Calculated properties

A surface Si atom (bonded to 3 O, and to O of the adsorbate; 1.2 Å below the adsorbate-free surface's top heavy atom) beside reacted MeCHO (inserted into a surface Si-O bond) on amorphous SiO<sub>2</sub> bearing 4.1 OH groups per square nanometer (coverage 0.69 per nm²) was studied in r²SCAN ΔSCF on r²SCAN+rVV10 geometries (remark: its lab check passed, but had no case like this; one small patch, and a learned potential made the glass; the surface is metastable, as it has a lower form; other products may be lower), where its Si 2p3/2 core ionization energy (relative to the vacuum level of the surface with no adsorbate, calibrated using one experimental peak) equals 108.76 eV, its binding energy offset of the silicon 2p3/2 photoemission peak from the substrate's own peak equals -0.10 eV, its Si 2p3/2 initial-state shift vs. the substrate line equals -0.31 eV and its final-state (screening) contribution to the Si 2p3/2 binding energy shift from the substrate line equals 0.21 eV.
A surface Si atom (bonded to 3 Si, and to S of the adsorbate; 0.4 Å below the adsorbate-free surface's top heavy atom; one of 2 alike) beside intact adsorbed SF4 on Si(100)-p(2×2) (clean, buckled dimers) (coverage 0.85 per nm²) was studied in r²SCAN ΔSCF on r²SCAN+rVV10 geometries (remark: its lab check passed, but had no case like this; at best metastable, as a reacted form is lower), where its Si 2p3/2 core ionization energy (relative to the vacuum level of the surface with no adsorbate, calibrated using one experimental peak) equals 104.22 eV, its binding energy offset of the silicon 2p3/2 photoemission peak from the substrate's own peak equals -0.03 eV, its Si 2p3/2 initial-state shift vs. the substrate line equals 0.07 eV and its final-state (screening) contribution to the Si 2p3/2 binding energy shift from the substrate line equals -0.10 eV.
A surface Si atom (bonded to 4 Ni and Si, and to O of the adsorbate; 0.1 Å above the adsorbate-free surface's top heavy atom; one of 2 alike) beside reacted CF3COOH (split into OH (on Si) and C2F3O (on Ni and Si)) on clean (010)-oriented NiSi surface (Pnma convention, b shorter than a and c) (coverage 0.89 per nm²) was studied in RPBE ΔSCF on r²SCAN+rVV10 geometries (remark: its lab check passed, but had no case like this; the thin slab distorts; the surface is metastable, as it has a lower form; other products may be lower), where its Si 2p3/2 BE (vs. E<sub>F</sub>, one-point calibration to experiment) equals 99.79 eV and its binding energy offset of the silicon 2p3/2 photoemission peak from the substrate's own peak equals 0.12 eV.
A surface Si atom (bonded to H, 3 Co and 3 Si; 0.1 Å below the adsorbate-free surface's top heavy atom) beside reacted SiH3(NEt2) (split into C4H12NSi (on Co and Si) and H (on Co and Si)) on CoSi<sub>2</sub>(111) without adsorbates, its outer trilayer consisting of one Co plane between two Si planes (coverage 0.91 per nm²) was studied in PBEsol ΔSCF on r²SCAN+rVV10 geometries (remark: its lab check passed, but had no case like this; other products may be lower), where its Si 2p3/2 BE (vs. E<sub>F</sub>, one-point calibration to experiment) equals 99.35 eV and its binding energy offset of the silicon 2p3/2 photoemission peak from the substrate's own peak equals -0.23 eV.
A surface Si atom (bonded to 3 N, and to F of the adsorbate; 1.3 Å below the adsorbate-free surface's top heavy atom) beside reacted MoF6 (split into F5Mo (on N) and F (on Si)) on a-Si<sub>3</sub>N<sub>4</sub> with 4.3 NH<sub>2</sub>/nm² and 4.3 NH/nm² (coverage 0.86 per nm²) was studied in PBEsol ΔSCF on r²SCAN+rVV10 geometries (remark: its lab check passed, but had no case like this; one small patch, and a learned potential made the glass; the surface is metastable, as it has a lower form; other products may be lower), where its Si 2p3/2 core ionization energy (relative to the vacuum level of the surface with no adsorbate, calibrated using one experimental peak) equals 106.01 eV and its binding energy offset of the silicon 2p3/2 photoemission peak from the substrate's own peak equals 0.90 eV.
Within RPBE ΔSCF on r²SCAN+rVV10 geometries, a surface Si atom (bonded to 2 Si and 2 Ti, and to N of the adsorbate; 0.2 Å above the adsorbate-free surface's top heavy atom) beside intact adsorbed N2 on clean C54-TiSi<sub>2</sub>(001) (coverage 0.64 per nm²) (remark: its lab check passed, but had no case like this; the thin slab distorts; the surface is metastable, as it has a lower form; a bond of the surface opens) is found to have a Si 2p3/2 BE (vs. E<sub>F</sub>, one-point calibration to experiment) of 99.61 eV and a binding energy offset of the silicon 2p3/2 photoemission peak from the substrate's own peak of 0.53 eV.